[HSE06] HfTiMo2N2 [Pm], neutral molybdenum monovacancy (V_Mo) (site 1 of 2), 24-atom cell (remark: doubtful: the average over energy may be far from the value at the Fermi level itself, and can even change the other way): density of states within about 0.4 eV of the Fermi energy = 0.320 states/eV per atom
[MACE-MPA-0 (machine-learned potential)] Y3BiC6N12 [R3]: E_f = -0.65 eV/atom
[r2SCAN] zinc sulphide (ZnS) [Cm], sulfur-site silicon (Si_S) (site 4 of 5), 1 in 20 (remark: doubtful): total spin moment per cell = 0.222 μ_B, maximum local spin moment = 0.056 μ_B
[SCAN+rVV10] RuTlF6 [R-3m], (11-20) surface, 15.5 Å film: net magnetic moment μ = 0.38 μ_B/atom
[HSE06] OsO2Cl2, F substituting for Cl in a sheet, 1 in 8 (remark: doubtful): maximum local spin moment = 1.028 μ_B
[r2SCAN+D3(BJ)-ATM] Ga3NPAs [P3m1], neutral interstitial hydrogen atom (H_i), 48-atom cell (remark: doubtful: the moment doesn't fit the electron count, so bands are partly filled on this k-mesh): total spin moment per cell = 0.556 μ_B, maximum local spin moment = 0.037 μ_B
[OFR2] ZrW4Mo5 [P4/mmm]: density of states within about 0.2 eV of the Fermi energy = 0.553 states/eV per atom
[PBEsol] Ca2CdBi2 [Cmc2_1], (100) facet, 7.1 Å film: γ_surf = 0.76 J m-2
[r2SCAN] Pd4Ag5Sn3 [P3m1], Li substituting for Ag (site 2 of 5), 1 in 20: energy of substitution = -0.67 eV
[PET-OMat-S+D3(BJ) (machine-learned potential)] RuAl2 [Fddd], (001) facet, 4.4 Å film: γ_surf = 2.27 J m-2
[r2SCAN] Sc2Pt3Sn [P-3m1], (10-10) surface, 4.0 Å film: calculated energy band gap = 0.00 eV
[PET-MAD-S 1.6 (machine-learned potential)] Mg2Hg8S2Te7Se [Pm]: E_f = -0.39 eV/atom
[HSE06] Fe4Pt2Pd3 [C2/m] (remark: doubtful: it includes the strain energy of another functional's geometry): E_f = -0.42 eV/atom
[PBEsol] Au3Ag4In2 [C2/m]: volume per atom = 17.7 Å³/atom
[LDA] MgCdSSe [P4/mmm], (110) surface, 16.3 Å film: WF = 5.18 eV
[r2SCAN+rVV10] Cd2GeAs4 [Pnma], cadmium-site lead (Pb_Cd), 1 in 8: energy of substitution = 0.80 eV